1. MgAgCl3 (P-31m): r2SCAN-L atomic volume 22.8 Å³ per atom
2. CsAsH2 (Cm): LDA (remark: without LO-TO splitting) ω_max(Γ) 2052 cm^-1
3. Fe4HfSi3 (P4/mmm), -3% equibiaxial strain in (001): r2SCAN (remark: without LO-TO splitting) ω_max(Γ) 452 cm^-1
4. Ga4AlP5 (I-4): mBJ (remark: doubtful) electron band mass 0.37 mₑ
5. ordered Sc0.5Al0.5N (P-4m2), at a pressure of 4 GPa: PBEsol (remark: without LO-TO splitting) ω_max(Γ) 672 cm^-1
6. Mn2FeSi (Pmmm): PET-OMat-S (machine-learned potential) lowest optical phonon frequency at Γ (imaginary shown as negative) 159.6 cm^-1
7. LaCo2B2 (Fddd): PBEsol E_form -0.48 eV per atom
8. BaCuAl6 (P4/mmm): PBEsol N(E) within ~0.2 eV of EF 0.273 states/eV per atom, Hill-averaged shear modulus GH 44.54 GPa, E_Hill 109.6 GPa, elastic stiffness c11 122.1 GPa, elastic stiffness c12 22.25 GPa, elastic stiffness c13 46.79 GPa
9. CsLi2F3 (I4/mmm): DD-r2SCANH calculated Eg^dir 12.73 eV
10. Pt5Zn (P4/mmm): PET-OMat-S (machine-learned potential) elastic stiffness c44 74.10 GPa, ν_VRH 0.382, longitudinal sound velocity vl (polycrystalline) 3.940 km s⁻¹, speed of sound (shear waves, polycrystal) 1.724 km s⁻¹, Debye characteristic temperature from elastic data 233.6 K
11. In5N4P (R3m), -1.5% uniaxial strain along [0001]: r2SCAN+D4 atomic volume 17.1 Å³ per atom
12. AgCdBi (C2/m): PBEsol lowest optical phonon frequency at Γ (imaginary shown as negative) 33.27 cm^-1